Computed values

crystal; case; theory; remark; equilibrium trap charge state with the Fermi level at Ev of Al0.25Ga0.75N [e]; favored charge state under n-type-limit conditions, EF = EC of Al0.25Ga0.75N [e]
an N vacancy with added 2 F near the interface of Al2O3 on Al0.25Ga0.75N(0001); 1.5 Å into the Al0.25Ga0.75N from interface 1, the Ga face, (0001), of Al0.25Ga0.75N against Al2O3; TASK; "one site in one model; shallow levels aren't counted; includes a wider rearrangement of the stack"; 1; -1
an N dangling bond (backed by three Ga) with Se in place of the N near the interface of Si3N4 on the polar faces of Al0.25Ga0.75N; 1.0 Å into the Al0.25Ga0.75N from interface 2, the N face, (000-1), of Al0.25Ga0.75N against Si3N4; HISS; "one site in one model; shallow levels aren't counted"; 2; 0.00
O vacancy near the interface of SiO2 on the polar faces of Al0.25Ga0.75N; 2.6 Å inside a-SiO2, from interface 1, the metal face (0001) of Al0.25Ga0.75N against SiO2, at a 2-fold Si-coordinated site; TASK; "one site in one model; shallow levels aren't counted"; 2; 0.00